AuSnSb (R3) by HISS => average DOS within approximately ±0.4 eV of the Fermi level 0.357 states/eV per atom